First-principles data

Zn$_3$Au$_2$Cu$_3$ (Pmmm, no. 47) by DFT (r2SCAN) → nearest neighbours (Cu–Zn) 2.66 Å, nearest neighbours (Cu–Au) 2.67 Å, nearest neighbours (Au–Zn) 2.68 Å
Ir$_3$Ta$_2$Mg$_2$ (R$\bar{3}$m, no. 166) by DFT (r2SCAN) → nearest neighbours (Ta–Ir) 2.61 Å, nearest neighbours (Mg–Ir) 2.81 Å